First-principles data

Q: What does RPBE//rev-vdW-DF2 give for breakdown of Ru(PF2)2 already adsorbed on ruthenium (0001) into Ru(PF2)* and PF2* (remark: the saddle has no imaginary mode on a rigid slab)?
A: The activation barrier from the adsorbed reactant is 0.28 eV.

Task: estimate the optB88-vdW//rev-vdW-DF2 result for the loss of one F atom from adsorbed SiF(CH3)2 to the Ir(111) surface, leaving Si(CH3)2* and F* (remark: the same calculation in rev-vdW-DF2 missed its lab check).
Answer: activation barrier from the adsorbed reactant 1.35 eV

Q: What does optB88-vdW//rev-vdW-DF2 give for CH3NH_ads → CH3N_ads + H_ads on silicon-terminated TiSi2(111) with the C54 structure (remark: the same calculation in rev-vdW-DF2 missed its lab check)?
A: The activation barrier from the adsorbed reactant is 1.03 eV.

Task: estimate the RPBE//rev-vdW-DF2 result for the reaction Hf(NH2)Cl2* → Hf(NH2)Cl* + Cl* on Hf/N-terminated HfN(100).
Answer: activation barrier from the adsorbed reactant 0.31 eV

Q: What does r2SCAN+rVV10//rev-vdW-DF2 give for the reaction Rh(C2H4)2(acac)* → Rh(C2H4)2* + acac* on Rh(111) (acac: acetylacetonate) (remark: the same calculation in rev-vdW-DF2 missed its lab check; it probably has a faster way to split; the slab's lower magnetic state isn't used)?
A: The activation barrier from the adsorbed reactant is 0.56 eV and the energy of the transition state relative to the gas-phase reactant is -2.56 eV.

Q: What does RPBE//rev-vdW-DF2 give for the reaction CF3CHCHC(CF3)O* → CF3CCHC(CF3)O* + H* on Al-terminated θ-CuAl2(001)?
A: The activation barrier from the adsorbed reactant is 1.47 eV and the energy of the transition state relative to the gas-phase reactant is -0.34 eV.

Q: What does rev-vdW-DF2 give for the reaction Al(CH3)Br2* → AlBr2* + CH3* on Mo(111) (remark: this method missed its lab check)?
A: The activation barrier from the adsorbed reactant is 0.54 eV and the energy of the transition state relative to the gas-phase reactant is -3.19 eV.

Q: What does r2SCAN+rVV10//rev-vdW-DF2 give for the reaction CuF* → Cu* + F* on Cu(111) (remark: the same calculation in rev-vdW-DF2 missed its lab check)?
A: The activation barrier from the adsorbed reactant is 0.17 eV and the energy of the transition state relative to the gas-phase reactant is -2.75 eV.

Task: estimate the rev-vdW-DF2 result for SiF3CH3(ads) → CH3(ads) + SiF3(ads) on Mo3Si(110) with Si termination (remark: this method missed its lab check; DFT didn't follow the whole path).
Answer: activation barrier from the adsorbed reactant 1.00 eV and energy of the transition state relative to the gas-phase reactant 0.69 eV

Q: What does rev-vdW-DF2 give for Mo(NH)F5* → MoNF5* + H* on the Mo/N-terminated β-Mo2N(001) surface (remark: this method missed its lab check)?
A: The activation barrier from the adsorbed reactant is 0.73 eV.

Task: estimate the RPBE//rev-vdW-DF2 result for CF* → C* + F* on Co(0001).
Answer: activation barrier from the adsorbed reactant 1.35 eV

Q: What does rev-vdW-DF2 give for the reaction CCN* → C2* + N* on Al/Ir-terminated IrAl(110) (remark: this method missed its lab check)?
A: The activation barrier from the adsorbed reactant is 1.98 eV.

Q: What does optB88-vdW//rev-vdW-DF2 give for the reaction CH3CCH2* → CH2CCH2* + H* on Si-terminated NiSi2(111) (remark: the same calculation in rev-vdW-DF2 missed its lab check)?
A: The activation barrier from the adsorbed reactant is 1.02 eV.

Task: estimate the RPBE//rev-vdW-DF2 result for the reaction CH3CCCCH3* → CH3CC* + CH3C* on Al/Ni-terminated NiAl(110).
Answer: activation barrier from the adsorbed reactant 1.31 eV

Q: What does RPBE//rev-vdW-DF2 give for the reaction Al(C2H5)(Cp)* → Al(C2H5)* + (Cp)* on Al-terminated RuAl(100) (remark: the barrier may be too low, as DFT didn't follow the whole path)?
A: The activation barrier from the adsorbed reactant is 0.85 eV.

Q: What does optB88-vdW//rev-vdW-DF2 give for the surface reaction SiF2* → SiF* + F* on the Ni-terminated δ-Ni2Si(100) surface (axes b < a < c) (remark: the same calculation in rev-vdW-DF2 missed its lab check)?
A: The activation barrier from the adsorbed reactant is 0.93 eV and the energy of the transition state relative to the gas-phase reactant is -1.25 eV.